Calculated properties

SnSi2O6 in C2/c
functional: r2SCAN+rVV10
electron density-of-states effective mass: 0.49 m_0
valence-band DOS effective mass: 7.56 m_0
minimum CB to CB+1 separation ΔE_min around the CBM: 2.12 eV
lightest principal electron mass: 0.44 m_0
maximum directional electron effective mass: 0.57 m_0
energy of the lowest opposite-spin conduction state above the conduction band minimum: 0.00 eV

Gd-Pd-Ga compound GdPd2Ga in Pnma, (110) surface
functional: DFT-r2SCAN
work function Φ: 3.97 eV